Q: What does optB88-vdW on rev-vdW-DF2 geometries give for an ordered monolayer of the silanetriol C10H7F17O3Si (O-H* + R-Si(OH)3 → O-Si(OH)2R* + H2O, R = 1H,1H,2H,2H-perfluorodecyl) on hydroxylated α-Al2O3(0001), with 15.3 bridging OH per nm² (3.41 molecules per nm², 2 per cell) (remark: this kind of calculation missed its lab check; such changes were mostly too negative; the silanes aren't cross-linked)?
A: The work function shift ΔΦ on coating (vacuum-level step, excluding band bending) is 1.71 eV.